Simulation summary

DFT (r2SCAN) gives the point defect Al(Zn) (site 2 of 2) in SrCaZn₄P₄ (P1̄) (1-in-12 replacement) a lattice constant a of 4.062 Å, a lattice constant b of 7.056 Å, a lattice constant c of 8.014 Å, a mean distance from the doped site to its 4 nearest neighbours of 2.393 Å and a change in volume per atom of 0.291 %.
rev-vdW-DF2 gives α-GeS a mean electron effective mass of 0.27 m_e.
DFT (PBEsol) gives a tetragonal WSi₂(110) slab (I4/mmm) (film 9.1 angstroms in thickness) a work function of 4.4 eV. In experiments on WSi2 (I4/mmm), the work function is 4.7 eV (300 K).
optB88-vdW predicts that a LiPdGa₂(110) slab (Fm3̄m) (film 8.8 angstroms in thickness) has a work function of 3.9 eV.